Relaxed structures from a DFT study of interstitial H in amorphous In-Al-Zn oxide (In:Al:Zn = 3:1:2)

They can include metastable forms and reference structures, such as a clean host or a free molecule. Learned potentials proposed many of the starting structures, and made any amorphous part.

A periodic cell (Al11HIn33O88Zn22, charge +1), relaxed in r2SCAN:
155
Lattice="12.4823 0 0 0 12.4823 0 0 0 12.4823" pbc="T T T"
O 0.805 0.67 0
O 4.767 4.555 0.029
O 1.357 9.247 0.063
O 0.137 3.122 0.182
O 2.139 5.431 0.213
Al 7.167 8.689 0.178
In 4.132 9.823 0.324
O 6.774 7.007 0.449
O 11.023 11.585 0.418
In 0.701 11.151 0.491
Zn 6.259 3.445 0.56
In 12.437 5.13 0.569
In 8.642 6.061 0.712
O 2.988 2.418 0.819
O 6.19 9.981 0.833
Zn 9.338 3.186 0.949
Al 1.243 2.022 1.031
O 8.704 8.692 1.05
Zn 10.316 9.821 1.006
O 3.307 11.597 1.007
In 2.109 7.541 1.159
Al 9.815 0.258 1.275
O 8.002 0.755 1.293
O 10.417 4.867 1.265
O 0.013 7.118 1.26
In 4.575 0.869 1.514
In 3.424 4.422 1.608
Zn 7.25 11.309 1.784
O 9.212 11.226 2.226
O 5.641 2.761 2.255
O 3.251 9.09 2.345
O 10.733 1.324 2.355
O 3.06 6.307 2.634
O 0.679 11.136 2.649
O 0.987 1.851 2.736
O 0.229 4.687 2.724
O 8.655 3.441 2.849
O 8.744 6.684 2.755
Al 8.933 8.441 2.795
In 11.335 6.585 2.94
O 10.715 8.709 2.886
O 6.07 12.412 2.909
In 7.446 1.695 3.119
In 11.009 3.405 3.129
In 2.763 11.023 3.059
O 3.496 0.529 3.272
In 12.162 0.476 3.669
O 3.204 3.751 3.68
Zn 3.841 7.88 3.702
Zn 12.118 9.783 3.772
Zn 5.183 3.659 3.953
O 8.107 9.395 3.989
Zn 2.409 1.89 4.118
In 1.753 5.304 4.105
In 8.214 5.153 4.161
O 10.429 5.181 4.285
In 9.085 11.232 4.381
O 8.644 0.737 4.545
O 6.002 5.313 4.468
O 0.198 6.864 4.534
O 11.18 11.305 4.639
In 5.002 0.314 4.751
O 11.36 2.273 4.828
O 6.261 2.202 4.867
O 5.177 8.304 5.107
O 3.341 10.96 5.107
O 0.922 9.528 5.242
O 1.087 0.663 5.311
O 2.783 7.028 5.252
Zn 7.088 8.591 5.378
O 8.342 6.939 5.607
H 9.227 7.336 5.578
Al 1.213 7.843 5.6
O 3.684 1.636 5.749
Zn 9.806 1.559 5.817
Zn 11.621 5.322 5.784
O 8.303 4.03 5.949
O 0.872 4.41 5.851
In 4.851 6.353 5.928
Zn 1.567 11.332 6.002
O 5.859 11.524 6.089
In 0.376 2.407 6.342
Al 7.136 2.77 6.293
In 4.524 9.951 6.542
Zn 11.225 10.635 6.513
O 9.191 11.158 6.574
Zn 3.954 3.205 6.74
O 10.723 8.768 6.779
O 3.611 5.044 7.14
O 8.083 1.501 7.175
O 0.706 7.217 7.172
O 7.068 9.375 7.162
O 11.015 1.851 7.404
O 5.878 3.246 7.408
In 8.388 5.662 7.405
O 10.703 5.881 7.422
In 7.394 11.916 7.377
Zn 3.309 0.735 7.48
O 6.206 6.173 7.537
Zn 9.009 9.306 7.548
Zn 1.728 5.559 7.583
O 0.189 11.396 7.561
O 2.122 2.336 7.723
Al 11.51 7.5 7.651
O 4.447 8.539 8.045
O 3.093 11.322 7.992
O 5.123 0.888 8.408
Zn 11.874 0.41 8.485
O 0.525 4.391 8.634
O 8.502 7.465 8.586
In 6.447 8.021 8.671
In 9.38 2.273 8.812
O 8.357 4.176 8.817
Al 6.054 2.301 8.914
Zn 1.377 10.519 8.893
In 4.807 5.259 8.956
Al 1.391 2.974 9.18
O 6.682 11.276 9.256
O 11.356 7.521 9.406
O 9.345 10.117 9.413
In 11.358 5.312 9.554
O 1.595 8.774 9.577
In 4.585 11.741 9.622
O 0.458 1.608 9.739
O 2.887 6.107 9.663
O 10.442 0.597 9.832
O 7.516 1.811 9.836
O 5.155 3.458 9.899
In 3.542 8.185 9.986
O 5.431 6.894 10.143
O 10.504 3.545 10.268
Al 7.847 10.548 10.303
In 9.471 8.056 10.359
O 2.287 3.595 10.539
O 0.333 11.208 10.547
O 3.364 0.681 10.576
Zn 8.62 4.507 10.644
Zn 1.57 0.249 10.7
O 4.299 10.055 10.729
In 10.641 11.208 10.792
Al 1.986 5.293 10.922
O 7.476 8.932 10.921
O 0.308 5.974 11.03
In 0.199 8.28 11.02
In 11.528 1.956 11.3
In 3.945 2.559 11.338
O 9.499 6.183 11.254
O 10.843 9.158 11.618
O 8.463 11.56 11.567
In 7.703 1.018 11.705
Zn 5.179 6.409 12.057
O 3.744 7.79 12.238
O 5.662 1.553 12.253
O 9.784 1.616 12.378
O 7.921 4.117 12.413

A periodic cell (Al11HIn33O88Zn22, charge +1), relaxed in HSE06:
155
Lattice="12.4823 0 0 0 12.4823 0 0 0 12.4823" pbc="T T T"
O 0.833 0.635 0.032
O 4.766 4.583 0.053
O 1.29 9.241 0.071
O 0.154 3.106 0.172
O 2.126 5.433 0.206
Al 7.185 8.688 0.178
In 4.175 9.829 0.329
O 6.778 7.016 0.444
O 11.004 11.588 0.4
In 0.645 11.134 0.491
Zn 6.247 3.458 0.554
In 12.443 5.112 0.579
In 8.636 6.065 0.713
O 3.001 2.423 0.81
O 6.215 9.973 0.841
Al 1.259 2.008 1.028
Zn 9.329 3.197 0.956
Zn 10.279 9.829 0.981
O 3.413 11.598 1.035
O 8.712 8.676 1.061
In 2.102 7.558 1.153
Al 9.816 0.271 1.272
O 8.01 0.765 1.289
O 10.421 4.875 1.265
O 0.032 7.084 1.287
In 4.609 0.879 1.525
In 3.399 4.434 1.588
Zn 7.255 11.31 1.798
O 9.22 11.232 2.218
O 5.68 2.743 2.258
O 3.24 9.093 2.342
O 10.745 1.324 2.353
O 3.027 6.308 2.623
O 0.7 11.134 2.639
O 1.009 1.831 2.729
O 0.216 4.655 2.73
O 8.716 6.67 2.755
Al 8.94 8.42 2.802
O 8.672 3.433 2.87
In 11.339 6.569 2.938
O 10.715 8.68 2.897
O 6.095 12.421 2.927
In 2.787 11.035 3.038
In 7.467 1.687 3.127
In 10.994 3.401 3.145
O 3.532 0.527 3.282
In 12.175 0.479 3.657
O 3.211 3.763 3.651
Zn 3.816 7.878 3.704
Zn 12.127 9.78 3.755
Zn 5.196 3.654 3.93
O 8.12 9.393 3.984
Zn 2.43 1.885 4.105
In 1.743 5.29 4.086
In 8.214 5.149 4.169
O 10.423 5.183 4.277
In 9.108 11.223 4.366
O 8.652 0.716 4.541
O 6.001 5.304 4.476
O 0.195 6.832 4.534
O 11.192 11.307 4.623
In 5.022 0.334 4.758
O 11.361 2.261 4.825
O 6.277 2.199 4.872
O 5.159 8.286 5.12
O 3.318 10.93 5.094
O 0.899 9.499 5.247
O 1.088 0.667 5.299
O 2.77 7.001 5.251
Zn 7.074 8.591 5.359
O 8.334 6.93 5.616
H 9.216 7.325 5.592
Al 1.201 7.819 5.594
Zn 9.813 1.535 5.822
O 3.696 1.642 5.756
O 0.865 4.388 5.838
Zn 11.616 5.326 5.777
In 4.851 6.333 5.925
O 8.294 4.037 5.955
Zn 1.55 11.322 5.979
O 5.82 11.541 6.12
In 0.372 2.388 6.333
Al 7.149 2.76 6.301
In 4.497 9.959 6.537
Zn 11.231 10.616 6.5
O 9.188 11.151 6.552
Zn 3.986 3.195 6.769
O 10.719 8.757 6.79
O 7.077 9.371 7.146
O 8.092 1.485 7.176
O 3.619 5.039 7.153
O 0.694 7.201 7.165
O 11.024 1.854 7.408
O 5.898 3.232 7.416
In 8.367 5.659 7.413
O 10.702 5.872 7.424
In 7.4 11.89 7.358
Zn 3.311 0.739 7.487
Zn 1.713 5.521 7.516
O 6.182 6.17 7.545
Zn 9.009 9.302 7.549
O 0.179 11.402 7.551
O 2.092 2.324 7.722
Al 11.503 7.487 7.651
O 3.091 11.33 8
O 4.449 8.585 8.059
O 5.103 0.914 8.447
Zn 11.883 0.419 8.502
O 8.48 7.46 8.59
In 6.432 8.023 8.641
O 0.548 4.407 8.651
In 9.378 2.278 8.808
O 8.377 4.18 8.815
Al 6.057 2.313 8.931
Zn 1.363 10.525 8.888
In 4.781 5.285 8.984
Al 1.394 2.976 9.184
O 6.683 11.282 9.238
O 11.345 7.505 9.404
O 9.34 10.126 9.405
In 11.377 5.311 9.542
O 1.593 8.787 9.595
In 4.58 11.743 9.62
O 2.906 6.131 9.707
O 10.44 0.616 9.837
O 0.454 1.626 9.764
O 7.522 1.834 9.849
O 5.151 3.478 9.902
In 3.54 8.21 9.993
O 5.428 6.927 10.136
O 10.512 3.563 10.256
Al 7.843 10.556 10.291
In 9.459 8.057 10.35
O 2.304 3.601 10.529
O 0.309 11.232 10.527
O 3.363 0.674 10.586
Zn 8.63 4.524 10.648
Zn 1.563 0.265 10.725
O 4.299 10.071 10.738
In 10.627 11.219 10.775
Al 1.976 5.294 10.917
O 7.497 8.949 10.932
O 0.296 5.974 11.038
In 0.184 8.279 11.004
In 11.513 1.983 11.294
In 3.947 2.544 11.327
O 9.47 6.208 11.266
O 8.457 11.58 11.542
O 10.834 9.167 11.59
In 7.707 1.025 11.706
Zn 5.173 6.436 12.058
O 3.733 7.821 12.248
O 5.67 1.567 12.253
O 9.789 1.629 12.38
O 7.922 4.129 12.423

A periodic cell (Al11HIn33O88Zn22, charge +1), relaxed in r2SCAN:
155
Lattice="12.4823 0 0 0 12.4823 0 0 0 12.4823" pbc="T T T"
O 0.764 0.673 0.015
O 4.752 4.545 0.032
O 1.354 9.25 0.078
O 0.093 3.135 0.196
O 2.143 5.467 0.185
Al 7.164 8.658 0.217
In 4.096 9.821 0.332
O 10.993 11.551 0.446
In 12.434 5.174 0.5
O 6.778 6.97 0.492
In 0.703 11.154 0.503
Zn 6.26 3.471 0.616
O 2.936 2.418 0.823
In 8.648 5.999 0.753
O 6.149 9.937 0.851
Al 1.209 2.035 1.007
Zn 9.322 3.158 1.05
Zn 10.366 9.751 1.007
O 3.24 11.581 1.025
O 8.697 8.705 1.077
Al 9.705 0.142 1.222
O 12.452 7.151 1.21
In 2.098 7.534 1.169
O 7.931 0.729 1.282
O 10.499 4.745 1.331
In 4.492 0.852 1.505
In 3.379 4.418 1.606
Zn 7.176 11.261 1.826
O 5.499 2.728 2.238
O 9.119 11.2 2.258
O 3.234 9.08 2.362
O 10.533 1.164 2.519
O 0.489 4.809 2.622
O 3.135 6.315 2.616
O 0.783 1.94 2.712
O 8.36 3.502 2.736
O 8.935 6.679 2.738
O 0.665 11.16 2.676
Al 8.981 8.461 2.816
In 11.334 6.614 2.93
O 10.763 8.763 2.855
O 5.976 12.39 2.9
In 7.314 1.694 3.079
In 11.476 3.422 3.053
In 2.74 10.983 3.114
O 3.381 0.533 3.272
H 9.845 1.105 3.309
O 3.151 3.731 3.685
Zn 3.923 7.859 3.67
In 12.211 0.39 3.768
Zn 12.117 9.777 3.842
Zn 5.122 3.584 3.964
O 8.127 9.371 4.019
Zn 2.37 1.92 4.139
O 10.584 5.037 4.193
In 8.325 5.086 4.169
In 1.838 5.388 4.152
O 8.836 0.872 4.357
In 9.013 11.255 4.435
O 6.016 5.139 4.538
O 0.203 6.935 4.527
O 11.13 11.288 4.66
In 4.918 0.263 4.768
O 11.432 2.255 4.767
O 6.228 2.098 4.868
O 5.305 8.189 5.019
O 3.483 10.939 5.128
O 2.814 7.068 5.243
O 1.018 9.594 5.231
O 1.143 0.67 5.341
Zn 7.309 8.275 5.367
O 8.332 6.673 5.541
Al 1.25 7.898 5.599
Zn 9.725 2.033 5.728
O 3.677 1.656 5.763
O 0.874 4.439 5.817
Zn 11.633 5.4 5.762
O 8.489 3.739 5.869
In 4.934 6.282 5.906
O 6.001 11.543 6.016
Zn 1.71 11.329 6.142
Al 7.115 2.709 6.261
In 0.386 2.452 6.354
In 4.849 9.827 6.395
Zn 11.175 10.737 6.568
O 9.132 11.158 6.585
Zn 3.963 3.236 6.726
O 10.78 8.873 6.87
O 3.611 5.062 7.126
O 7.037 9.262 7.067
O 8.05 1.474 7.193
O 0.732 7.265 7.166
In 8.437 5.714 7.344
O 11.002 1.983 7.38
O 5.898 3.254 7.38
O 10.75 5.92 7.413
In 7.39 11.956 7.449
Zn 3.284 0.803 7.518
Zn 8.992 9.285 7.52
Zn 1.75 5.618 7.612
O 6.195 6.166 7.585
O 0.15 11.476 7.583
O 2.115 2.389 7.73
Al 11.535 7.552 7.661
O 2.939 11.44 8.026
O 4.48 8.653 8.067
O 5.147 0.871 8.39
Zn 11.836 0.505 8.456
O 0.538 4.42 8.621
O 8.503 7.494 8.599
In 6.445 8.018 8.691
In 9.363 2.317 8.78
O 8.412 4.253 8.772
Al 6.046 2.31 8.889
Zn 1.314 10.567 8.928
In 4.794 5.284 8.962
Al 1.386 3.005 9.193
O 6.641 11.216 9.264
O 11.348 7.519 9.419
O 9.315 10.138 9.423
In 11.352 5.317 9.507
O 2.865 6.141 9.616
O 1.571 8.809 9.581
In 4.524 11.731 9.585
O 10.417 0.634 9.824
O 0.438 1.648 9.751
O 7.511 1.87 9.836
O 5.123 3.458 9.857
In 3.529 8.226 9.968
O 5.398 6.92 10.167
O 10.49 3.57 10.271
Al 7.829 10.55 10.337
In 9.465 8.059 10.376
O 2.286 3.625 10.549
O 3.345 0.715 10.562
Zn 8.62 4.536 10.632
O 0.31 11.232 10.595
Zn 1.55 0.281 10.704
O 4.24 10.089 10.744
In 10.626 11.225 10.782
Al 1.993 5.329 10.897
O 0.308 5.982 10.995
In 0.192 8.287 11.028
O 7.478 8.933 10.965
In 11.482 1.977 11.296
In 3.95 2.584 11.341
O 9.498 6.193 11.312
O 10.84 9.168 11.607
O 8.456 11.611 11.566
In 7.665 1.068 11.707
Zn 5.165 6.417 12.083
O 3.727 7.795 12.237
O 5.628 1.562 12.26
O 7.931 4.08 12.394
O 9.802 1.592 12.462

A periodic cell (Al11HIn33O88Zn22, charge +1), relaxed in HSE06:
155
Lattice="12.4823 0 0 0 12.4823 0 0 0 12.4823" pbc="T T T"
O 0.796 0.637 0.059
O 4.745 4.568 0.06
O 1.285 9.245 0.086
O 0.118 3.12 0.172
O 2.135 5.481 0.166
Al 7.176 8.656 0.214
In 4.136 9.827 0.325
O 10.968 11.546 0.428
In 12.449 5.157 0.507
O 6.775 6.978 0.487
In 0.637 11.134 0.499
Zn 6.247 3.482 0.612
O 2.945 2.429 0.82
In 8.637 6.007 0.756
O 6.169 9.928 0.853
Al 1.222 2.026 1.007
Zn 10.338 9.746 0.986
O 3.358 11.584 1.049
Zn 9.31 3.16 1.067
O 8.701 8.682 1.082
Al 9.694 0.142 1.216
O 12.464 7.117 1.234
In 2.09 7.554 1.16
O 7.93 0.732 1.279
O 10.527 4.716 1.346
In 4.529 0.866 1.516
In 3.342 4.436 1.588
Zn 7.171 11.257 1.841
O 5.545 2.699 2.242
O 9.118 11.193 2.247
O 3.223 9.085 2.354
O 10.541 1.141 2.515
O 0.516 4.78 2.619
O 3.106 6.323 2.6
O 0.786 1.938 2.707
O 8.941 6.661 2.734
O 0.692 11.162 2.665
O 8.379 3.481 2.771
Al 8.996 8.442 2.815
O 10.771 8.749 2.85
In 11.339 6.607 2.929
O 5.996 12.389 2.929
In 7.334 1.676 3.1
In 11.493 3.431 3.061
In 2.773 11 3.079
O 3.409 0.542 3.274
H 9.87 1.089 3.296
O 3.166 3.746 3.661
Zn 3.897 7.858 3.667
In 12.229 0.389 3.756
Zn 12.139 9.777 3.826
Zn 5.141 3.576 3.938
O 8.15 9.357 4.014
Zn 2.388 1.928 4.124
In 1.84 5.381 4.145
O 10.595 5.041 4.188
In 8.34 5.063 4.183
O 8.842 0.843 4.363
In 9.049 11.239 4.414
O 6.015 5.128 4.543
O 0.201 6.917 4.524
O 11.15 11.286 4.643
In 4.917 0.267 4.779
O 11.44 2.25 4.752
O 6.234 2.084 4.879
O 5.286 8.168 5.027
O 3.481 10.921 5.102
O 2.801 7.045 5.242
O 1.004 9.572 5.248
O 1.146 0.675 5.327
Zn 7.301 8.262 5.345
O 8.307 6.641 5.549
Al 1.24 7.88 5.597
Zn 9.732 2.026 5.715
O 3.679 1.661 5.772
O 0.875 4.42 5.806
Zn 11.642 5.406 5.76
O 8.495 3.708 5.867
In 4.943 6.259 5.903
Zn 1.712 11.322 6.13
O 5.937 11.562 6.082
In 0.383 2.437 6.341
Al 7.125 2.683 6.27
In 4.839 9.817 6.38
Zn 11.187 10.716 6.553
O 9.127 11.139 6.556
Zn 4.002 3.228 6.745
O 10.777 8.861 6.88
O 7.035 9.249 7.047
O 3.624 5.056 7.133
O 8.046 1.45 7.216
O 0.721 7.249 7.162
O 11.007 1.993 7.378
O 5.921 3.247 7.389
In 8.427 5.722 7.358
O 10.748 5.913 7.415
In 7.405 11.93 7.431
Zn 3.277 0.818 7.534
Zn 8.989 9.28 7.52
Zn 1.749 5.596 7.578
O 6.173 6.167 7.595
O 0.133 11.488 7.579
O 2.074 2.379 7.731
Al 11.529 7.54 7.662
O 2.922 11.457 8.036
O 4.479 8.689 8.072
O 5.114 0.91 8.442
Zn 11.838 0.521 8.47
O 0.555 4.439 8.643
O 8.48 7.498 8.606
In 6.427 8.019 8.666
In 9.357 2.326 8.771
O 8.434 4.265 8.77
Al 6.051 2.328 8.91
Zn 1.294 10.582 8.929
In 4.772 5.307 8.981
Al 1.38 3.008 9.199
O 6.642 11.233 9.25
O 11.333 7.504 9.417
O 9.307 10.149 9.416
In 11.363 5.316 9.497
O 2.866 6.163 9.63
O 1.564 8.825 9.597
In 4.513 11.742 9.583
O 10.409 0.656 9.828
O 0.426 1.668 9.781
O 7.519 1.913 9.861
O 5.123 3.488 9.864
In 3.521 8.251 9.965
O 5.384 6.95 10.159
O 10.49 3.589 10.261
Al 7.821 10.558 10.325
In 9.452 8.061 10.37
O 2.303 3.635 10.535
O 3.339 0.713 10.581
Zn 8.626 4.544 10.641
O 0.282 11.258 10.587
Zn 1.537 0.304 10.735
O 4.238 10.104 10.74
In 10.608 11.238 10.765
Al 1.977 5.334 10.881
O 0.291 5.984 11.002
In 0.175 8.286 11.01
O 7.493 8.948 10.971
In 11.457 2.007 11.293
In 3.95 2.578 11.332
O 9.466 6.215 11.329
O 8.445 11.628 11.544
O 10.829 9.174 11.58
In 7.663 1.071 11.709
Zn 5.151 6.44 12.084
O 3.71 7.827 12.236
O 5.634 1.58 12.255
O 7.934 4.098 12.417
O 9.801 1.597 12.468

A periodic cell (Al11HIn33O88Zn22, charge +1), relaxed in r2SCAN:
155
Lattice="12.4823 0 0 0 12.4823 0 0 0 12.4823" pbc="T T T"
O 0.817 0.639 0.028
O 4.767 4.533 0.058
O 1.375 9.285 0.097
O 0.107 3.095 0.217
O 2.145 5.449 0.17
Al 7.153 8.673 0.211
In 4.134 9.796 0.385
O 10.931 11.611 0.411
In 12.443 5.141 0.488
O 6.769 6.99 0.495
In 0.562 11.135 0.485
Zn 6.285 3.465 0.645
O 3.488 11.793 0.628
In 8.644 6.025 0.724
O 2.965 2.405 0.849
O 6.173 9.962 0.88
Al 1.235 1.997 1.038
Zn 9.317 3.19 1.04
Zn 10.272 9.839 1.017
O 8.674 8.73 1.084
O 12.463 7.14 1.17
In 2.085 7.534 1.151
Al 9.773 0.282 1.313
O 7.965 0.749 1.323
O 10.481 4.81 1.277
In 4.585 0.901 1.613
In 3.376 4.413 1.602
Zn 7.235 11.298 1.817
O 5.548 2.725 2.28
O 9.19 11.264 2.29
O 10.725 1.337 2.377
O 3.262 9.199 2.371
O 0.442 4.763 2.609
O 3.108 6.337 2.593
O 0.603 11.169 2.635
O 8.368 3.509 2.733
O 8.898 6.669 2.727
O 0.896 1.906 2.755
Al 8.963 8.439 2.816
O 10.739 8.722 2.824
In 11.311 6.565 2.884
O 6.037 12.403 2.948
In 11.414 3.339 2.991
In 7.413 1.683 3.164
O 3.36 0.278 3.261
In 2.491 10.79 3.51
Zn 3.933 7.841 3.626
In 12.109 0.43 3.735
O 3.166 3.712 3.671
Zn 12.028 9.775 3.786
Zn 5.136 3.598 3.973
O 8.13 9.38 4.01
Zn 2.393 1.804 4.089
In 1.81 5.338 4.125
O 10.56 4.996 4.154
In 8.317 5.077 4.163
In 9.008 11.275 4.447
O 6.015 5.175 4.508
O 0.18 6.888 4.495
O 8.671 0.821 4.604
O 11.127 11.278 4.673
In 4.931 0.232 4.777
O 11.452 2.288 4.788
O 6.183 2.113 4.887
O 5.294 8.19 4.995
O 1.124 9.558 4.958
O 2.815 7.037 5.193
O 1.095 0.625 5.337
Zn 7.31 8.254 5.333
O 3.447 10.953 5.383
O 8.35 6.667 5.532
Al 1.255 7.879 5.506
O 3.645 1.621 5.738
Zn 9.742 2.033 5.687
Zn 11.6 5.374 5.718
O 0.874 4.452 5.838
O 8.47 3.715 5.871
In 4.919 6.278 5.891
O 6.004 11.537 6.046
In 0.392 2.442 6.335
Al 7.098 2.686 6.277
Zn 1.719 11.473 6.334
In 4.913 9.788 6.431
Zn 11.149 10.745 6.576
O 9.143 11.108 6.612
Zn 3.961 3.232 6.672
O 10.801 8.864 6.839
O 7.028 9.21 7.046
O 3.598 5.055 7.104
O 0.764 7.323 7.115
O 7.943 1.489 7.319
In 8.436 5.71 7.332
O 10.985 1.973 7.377
O 5.862 3.254 7.381
O 10.775 5.925 7.394
In 7.43 11.947 7.434
Zn 1.717 5.606 7.53
Zn 8.996 9.237 7.495
Zn 3.315 0.849 7.555
O 6.178 6.164 7.575
Al 11.567 7.555 7.641
O 0.128 11.437 7.614
O 2.103 2.402 7.721
O 4.485 8.676 8.121
O 2.836 11.542 8.191
Zn 11.815 0.506 8.447
O 5.076 0.902 8.488
O 0.551 4.452 8.642
O 8.507 7.49 8.584
In 6.445 7.993 8.71
In 9.352 2.322 8.79
O 8.415 4.264 8.765
Al 6.065 2.316 8.899
In 4.777 5.264 8.949
Zn 1.262 10.532 9.01
Al 1.376 3.02 9.184
O 6.607 11.184 9.209
O 11.36 7.533 9.404
O 9.285 10.125 9.41
In 11.335 5.331 9.501
O 2.875 6.132 9.63
O 1.56 8.783 9.649
In 4.516 11.691 9.606
O 0.434 1.652 9.742
O 10.409 0.642 9.82
O 7.512 1.923 9.892
O 5.12 3.456 9.871
In 3.528 8.203 10.004
O 5.398 6.888 10.175
O 10.496 3.578 10.265
Al 7.781 10.534 10.304
In 9.469 8.073 10.358
O 2.299 3.591 10.548
Zn 8.603 4.529 10.629
O 0.25 11.244 10.612
Zn 1.513 0.291 10.673
O 3.366 0.582 10.797
O 4.265 10.051 10.782
In 10.556 11.239 10.775
Al 1.987 5.302 10.88
O 0.301 5.965 10.993
O 7.451 8.92 10.95
In 0.165 8.255 11.084
In 11.472 1.985 11.303
O 9.488 6.206 11.273
In 3.976 2.568 11.367
O 8.389 11.598 11.527
O 10.822 9.185 11.626
In 7.678 1.069 11.736
Zn 5.178 6.389 12.084
H 3.427 12.195 12.191
O 5.664 1.593 12.299
O 3.743 7.784 12.284
O 9.754 1.639 12.415
O 7.923 4.12 12.396

A periodic cell (Al11HIn33O88Zn22, charge +1), relaxed in HSE06:
155
Lattice="12.4823 0 0 0 12.4823 0 0 0 12.4823" pbc="T T T"
O 0.855 0.607 0.066
O 4.762 4.555 0.081
O 1.296 9.264 0.104
O 0.12 3.08 0.198
O 2.132 5.453 0.154
Al 7.167 8.675 0.206
In 4.17 9.8 0.394
O 10.92 11.607 0.403
In 12.451 5.126 0.497
O 6.77 7.001 0.49
In 0.537 11.125 0.487
Zn 6.273 3.476 0.642
O 3.566 11.798 0.625
In 8.639 6.034 0.721
O 2.971 2.414 0.844
O 6.192 9.956 0.883
Al 1.244 1.99 1.037
Zn 10.258 9.833 1.001
Zn 9.303 3.2 1.054
In 2.07 7.543 1.139
O 8.679 8.716 1.087
O 12.475 7.097 1.217
Al 9.774 0.286 1.313
O 7.97 0.751 1.321
O 10.489 4.809 1.274
In 4.602 0.907 1.62
In 3.344 4.424 1.581
Zn 7.239 11.3 1.827
O 5.578 2.698 2.281
O 9.194 11.264 2.287
O 10.734 1.33 2.379
O 3.268 9.208 2.363
O 0.451 4.708 2.603
O 3.075 6.337 2.574
O 0.615 11.17 2.629
O 0.904 1.889 2.75
O 8.892 6.654 2.724
O 8.37 3.49 2.758
Al 8.969 8.423 2.813
O 10.737 8.7 2.818
In 11.298 6.542 2.881
In 11.42 3.32 3
O 6.044 12.402 2.959
In 7.422 1.666 3.173
O 3.38 0.261 3.267
In 2.489 10.775 3.515
O 3.175 3.715 3.645
Zn 3.908 7.827 3.62
In 12.126 0.421 3.724
Zn 12.034 9.765 3.759
Zn 5.15 3.589 3.946
O 8.146 9.369 4.006
Zn 2.409 1.796 4.075
O 10.558 4.976 4.143
In 1.8 5.31 4.106
In 8.323 5.054 4.172
In 9.038 11.261 4.433
O 6.004 5.163 4.518
O 0.164 6.835 4.493
O 8.664 0.792 4.609
O 11.144 11.271 4.661
In 4.931 0.234 4.782
O 11.457 2.266 4.784
O 6.186 2.097 4.892
O 1.135 9.49 4.883
O 5.264 8.172 5.008
O 2.801 6.984 5.182
O 1.103 0.637 5.326
Zn 7.293 8.241 5.313
O 3.424 10.934 5.387
O 8.319 6.636 5.538
Al 1.245 7.839 5.477
Zn 9.744 2.021 5.676
Zn 11.599 5.369 5.709
O 3.653 1.622 5.755
O 0.87 4.425 5.829
O 8.473 3.684 5.864
In 4.918 6.257 5.893
O 5.944 11.555 6.1
In 0.388 2.424 6.327
Al 7.107 2.658 6.28
In 4.899 9.781 6.427
Zn 1.751 11.535 6.366
Zn 11.161 10.733 6.567
O 9.137 11.097 6.592
Zn 4.005 3.233 6.676
O 10.8 8.859 6.844
O 7.02 9.201 7.026
O 3.607 5.047 7.119
O 0.757 7.314 7.094
O 7.945 1.468 7.335
In 8.421 5.722 7.344
O 10.992 1.98 7.381
O 5.885 3.242 7.384
O 10.776 5.92 7.391
In 7.434 11.931 7.416
Zn 1.706 5.579 7.476
Zn 8.992 9.24 7.493
Zn 3.339 0.891 7.601
O 6.152 6.169 7.586
Al 11.565 7.546 7.63
O 0.125 11.456 7.606
O 2.063 2.39 7.726
O 4.488 8.717 8.138
O 2.834 11.578 8.212
Zn 11.822 0.522 8.47
O 5.075 0.935 8.549
O 8.486 7.5 8.585
O 0.577 4.482 8.672
In 6.429 8 8.689
In 9.352 2.334 8.778
O 8.43 4.275 8.755
Al 6.081 2.341 8.92
In 4.754 5.293 8.974
Zn 1.253 10.554 9.015
Al 1.374 3.028 9.192
O 6.612 11.196 9.199
O 11.35 7.524 9.392
O 9.287 10.139 9.406
In 11.349 5.34 9.49
In 4.519 11.701 9.617
O 2.886 6.161 9.663
O 1.56 8.803 9.654
O 10.405 0.663 9.829
O 0.427 1.677 9.773
O 7.53 1.969 9.912
O 5.127 3.488 9.876
In 3.524 8.229 10.011
O 10.497 3.603 10.248
O 5.394 6.922 10.173
In 9.46 8.081 10.348
Al 7.784 10.545 10.294
O 2.319 3.601 10.537
Zn 8.606 4.54 10.63
O 0.234 11.271 10.605
Zn 1.51 0.319 10.707
O 3.372 0.591 10.807
O 4.256 10.069 10.793
In 10.549 11.254 10.771
Al 1.968 5.308 10.867
O 0.283 5.977 11.005
O 7.468 8.94 10.955
In 0.152 8.263 11.052
In 11.446 2.021 11.295
O 9.454 6.232 11.277
In 3.984 2.568 11.36
O 8.385 11.62 11.506
O 10.816 9.191 11.598
In 7.684 1.079 11.737
Zn 5.168 6.414 12.088
H 3.467 12.199 12.199
O 5.674 1.611 12.295
O 3.728 7.813 12.292
O 9.756 1.649 12.422
O 7.923 4.137 12.41
